Computed values

According to r2SCAN+U, Ni₃ZnO₄ in P4/mmm, #123 has a maximum local moment m_max of 1.66 Bohr magnetons, a magnetic polarization J of 0.00 T and a FM stabilisation energy against the most favourable competing order of -106 meV per magnetic atom.